Computed values

| crystal | case | theory | remark | result |
|---|---|---|---|---|
| a free-standing (111) film of 5 cation layers cut from cubic (Fm-3m) HfO2 | at +1.5% biaxial strain, bare, held to its symmetry | r²SCAN+rVV10 | not checked against measurements; keeps its phase only while its symmetry is held; the k-mesh can miss a band edge | bulk-referenced electron affinity (average of the two surfaces) 2.80 eV |
| oxygen vacancy near the a-HfO2/a-In3GaZn2O8 interface | 0.5 Å into the amorphous In3GaZn2O8 from interface 2, total charge 0, reaction: the O vacancy + H2 → 2 H on its cations | r²SCAN+rVV10 | one path at one site in one model; may include a change elsewhere in the stack; a lower spin state wasn't relaxed; not checked against measurements | energy of the transition state with respect to the neutral site plus free H2 1.52 eV |
| one H-for-Si substitution 4.4 Å deep in C54-type TiSi2(111) with Si termination | axes a < b < c, H sits at the side of the vacancy, whose formation is included | rev-vdW-DF2 | the clean surface is partly reconstructed | H height above the topmost atoms of the clean surface -5.09 Å; H off-centering distance 1.17 Å; shortest d(H–Ti) 1.90 Å; shortest d(H–Si) 1.95 Å; H Bader charge -0.47 e; largest atomic displacement in the host lattice 0.30 Å |
| amorphous SiO2 with 4.1×10¹⁴ OH/cm² | octylphosphonic acid adsorbed, 2.90 nm² of surface per supercell | optB88-vdW//r²SCAN+rVV10 | not checked against measurements; one patch of a glass that a learned potential made; the slab has a lower form | adsorption energy for molecular (undissociated) adsorption, negative if favourable -2.03 eV |